Formula; Functional; Remark; Result
S on Se's site in free-standing monolayer PdSe2 (pentagonal); DFT-HSE06; -; "most stable charge with Fermi level in mid gap 0.00 e; only stable charge 0.00 e"
vacancy of Hf beside a vacancy of S in free-standing monolayer 1T-HfS2; dielectric-dependent range-separated hybrid r2SCAN; -; "most stable charge with Fermi level in mid gap 0.00 e; highest stable charge 2 e; lowest stable charge -2 e"
F_Se point defect in suspended monolayer 1T-PtSe₂; rev-vdW-DF2; -; most stable charge with Fermi level in mid gap 0.00 e
V_Pt defect in a suspended 1T-PtS₂ monolayer; r2SCAN+rVV10; -; most stable charge with Fermi level in mid gap 0.00 e
substitutional Sb on the Sn site in a freestanding puckered SnS monolayer; DFT-HSE06; -; "most stable charge with Fermi level in mid gap 1 e; highest stable charge 1 e; lowest stable charge -1 e"
an adatom of Cl on free-standing monolayer antimonene (buckled honeycomb); DFT-HSE06; -; "most stable charge with Fermi level in mid gap -1 e; highest stable charge 1 e; lowest stable charge -1 e"
Cl-on-S substitutional defect in suspended monolayer 2H-WS₂ subjected to 2% equibiaxial tension; DFT-HSE06; -; "most stable charge with Fermi level in mid gap 1 e; highest stable charge 1 e; lowest stable charge 0.00 e"
Pt interstitial inside the layer of free-standing monolayer 2H-MoS₂; DFT-HSE06; a charge is only barely stable; "most stable charge with Fermi level in mid gap 0.00 e; highest stable charge 2 e; lowest stable charge -1 e"
Nb on Zr's site in free-standing monolayer 1T-ZrSe2; DFT-HSE06; -; "most stable charge with Fermi level in mid gap 0.00 e; highest stable charge 1 e; lowest stable charge -1 e"
N on Te's site beside a vacancy of Te across the layer in free-standing monolayer 2H-MoTe₂; dielectric-dependent range-separated hybrid r2SCAN; -; "most stable charge with Fermi level in mid gap 0.00 e; highest stable charge 1 e; lowest stable charge -1 e"
Sn on B's site beside an adatom of H in free-standing monolayer h-BN; r2SCAN+rVV10; -; most stable charge with Fermi level in mid gap 0.00 e
Al adsorbed on free-standing single-layer GaS; DFT-HSE06; -; "most stable charge with Fermi level in mid gap 1 e; highest stable charge 1 e; lowest stable charge -1 e"
P on Se's site beside a vacancy of Se across the layer in free-standing monolayer 2H-WSe2; r2SCAN+rVV10; -; most stable charge with Fermi level in mid gap -1 e
a vacancy of Se in free-standing monolayer InSe; r2SCAN+rVV10; -; most stable charge with Fermi level in mid gap 0.00 e
Se-site H in free-standing 2H-MoSe₂ single layer; r2SCAN+rVV10; -; most stable charge with Fermi level in mid gap 0.00 e
an adatom of Sb on free-standing monolayer phosphorene; dielectric-dependent range-separated hybrid r2SCAN; -; "most stable charge with Fermi level in mid gap 0.00 e; highest stable charge 1 e; lowest stable charge -1 e"
Pd adsorbed on free-standing monolayer 1T-SnS₂; dielectric-dependent range-separated hybrid r2SCAN; -; "most stable charge with Fermi level in mid gap 0.00 e; highest stable charge 2 e; lowest stable charge 0.00 e"
vacancy of S in free-standing monolayer PdS2 (pentagonal); r2SCAN+rVV10; -; most stable charge with Fermi level in mid gap 0.00 e
Zr on W's site in free-standing monolayer 2H-WTe2; DFT-HSE06; -; "most stable charge with Fermi level in mid gap -1 e; highest stable charge 0.00 e; lowest stable charge -2 e"
Br_Se point defect in suspended monolayer 1T-HfSe₂; dielectric-dependent range-separated hybrid r2SCAN; -; "most stable charge with Fermi level in mid gap 1 e; highest stable charge 1 e; lowest stable charge 0.00 e"
O substituting for Cl in an isolated β-ZrNCl monolayer; r2SCAN+rVV10; -; most stable charge with Fermi level in mid gap -1 e
adjacent top–bottom S vacancy pair in free-standing monolayer 1T-ZrS₂; dielectric-dependent range-separated hybrid r2SCAN; a further charge may be stable; "most stable charge with Fermi level in mid gap 2 e; highest stable charge 2 e; lowest stable charge 0.00 e"
Re on Mo's site in free-standing monolayer MoSi2N4; DFT-HSE06; -; "most stable charge with Fermi level in mid gap 1 e; highest stable charge 1 e; lowest stable charge 0.00 e"
vacancy of Se beside a vacancy of Se across the layer in free-standing monolayer SnSe (puckered); r2SCAN+rVV10; -; most stable charge with Fermi level in mid gap 0.00 e
Re on W's site in free-standing monolayer WSi2N4; DFT-HSE06; -; "most stable charge with Fermi level in mid gap 1 e; highest stable charge 1 e; lowest stable charge 0.00 e"
adatom of H on the Se face on free-standing monolayer WSSe (Janus 2H); rev-vdW-DF2; -; most stable charge with Fermi level in mid gap 0.00 e
an adatom of Ti on free-standing monolayer arsenene (buckled honeycomb); dielectric-dependent range-separated hybrid r2SCAN; -; "most stable charge with Fermi level in mid gap 0.00 e; highest stable charge 1 e; lowest stable charge -1 e"
V_Ga point defect in a suspended GaSe monolayer; r2SCAN+rVV10; -; most stable charge with Fermi level in mid gap -1 e
an adatom of O on free-standing monolayer 1T-SnSe2; DFT-HSE06; -; "most stable charge with Fermi level in mid gap 0.00 e; highest stable charge 2 e; lowest stable charge 0.00 e"